AuPdIn [P63/mmc] by LDA (VWN) → mean density of states in a window of roughly ±0.2 eV centred on E<sub>F</sub> 0.328 states/eV per atom
Mn<sub>3</sub>Zn<sub>2</sub>In [P4/mmm], fixed Mn<sub>3</sub>Zn<sub>2</sub>Al cell by revPBE → mean density of states in a window of roughly ±0.2 eV centred on E<sub>F</sub> 0.655 states/eV per atom, spin polarization ratio near the Fermi energy -43.92 %, maximum site-projected spin moment 2.849 μB